Simulation summary

We ran HISS on a carbon interstitial defect in monoclinic hafnium(IV) oxide (space group P21/c) (net magnetization 1 μB (q = -3), 0 μB (q = -4), metastable geometry for q = -4) (remark: one charge is never the lowest (negative U); the same atoms are lower as another defect; the host also self-traps holes; such values missed their lab check) and found that its emission width at 0 K (hole capture at charge -4) is 0.44 eV.